Calculated properties

Within r²SCAN+rVV10, SiTe3 (Pnma, No. 62) is found to have a Fermi-level density of states of 0.069 per eV per atom.
Ca5Y7Al16Cr2Si2O48 (P1) was studied in r²SCAN+U, where its m_h* at 8° from [101] equals 6.2 m_e and its m_h* at 9° from [10−1] equals 41 m_e.
Within hybrid DFT (HSE06), TlSc(BO3)2 (R-3) is found to have a computed band-gap energy of 3.99 eV.
Within DFT (r2SCAN), CaY2Mg2 (Cmcm, No. 63) is found to have an avg. Bader vol. (Ca) of 17.7 Å3, an avg. Bader vol. (Y) of 30.8 Å3 and an avg. Bader vol. (Mg) of 35.8 Å3.
Within r²SCAN+U+rVV10, Tl2VI4Cl2 (C2/m) is found to have a magnetisation μ_0M of 0.040 T.
Within r²SCAN+rVV10 shifted to the HSE06 gap, DyOI (P4/nmm, No. 129) is found to have a long-wavelength refractive index of 2.13, an electronic dielectric constant of 4.55, a refractive index n (λ = 589 nm) of 2.19, a long-wavelength birefringence of 0.123, an optical anisotropy Δn (589 nm) of 0.138 and an Abbe number of 27.
Pd4PtCu5 (P4/mmm) was studied in DFT (r2SCAN), where its ε″ (interband, 3 eV) equals 9.9 and its ε″ (interband, 5 eV) equals 5.3.
SrCaMgSbAs (Cmc2_1, No. 36) was studied in r²SCAN + spin-orbit coupling, where its r2SCAN gap with SOC equals 1.29 eV.